First-principles data

Compound & Space group & System & Method & Ionization potential [eV] \\
\hline
Hg3SeS2 & Cc & (010) surface & r2SCAN+rVV10 & 5.65 \\
(100) TeSe$_{2}$ surface & C2 & - & r2SCAN & 5.35 \\
Ni13Fe2O16 & C2/m & (241) surface & r2SCAN & 4.66 \\
(001) Rb$_{6}$Cu$_{3}$MnTa$_{2}$Se$_{4}$S$_{8}$ surface & Fddd & - & r2SCAN & 4.36 \\
(210) MgB$_{4}$ surface & Pnma & - & r2SCAN & 4.32 \\
(310) MgZr$_{2}$O$_{5}$ surface & C2/c & - & r2SCAN & 6.68 \\
RbNaGe2O5 & P21/c & (001) surface & r2SCAN & 4.41 \\
NaAlS2 & R-3m & (10-14) surface & r2SCAN+rVV10 & 5.59 \\